DFT results

HSE12 run on Cd5MnPt6 (Immm) finished: volume = 17 Å³/atom
G0W0+BSE run on Cs3AlF6 (cesium hexafluoroaluminate) (I4/mmm) finished: binding energy of the lowest direct exciton = 1.160 eV, refractive index at 589 nm with excitons = 1.476